DFT results

| Crystal | Space group | Theory | Calculated smallest direct gap [eV] | Hole mass (harmonic mean over directions) [m_e] |
|---|---|---|---|---|
| Pb<sub>2</sub>Mg<sub>2</sub>STe<sub>2</sub>Se | Amm2 | DFT-HSE06 | 1.186 | 0.175 |